{"formula": "Pt₂Pd₂Ni₅ (100)", "sg": "C2/m", "case": "20.8 Å thick film", "xc": "N12", "work function [eV]": 4.43}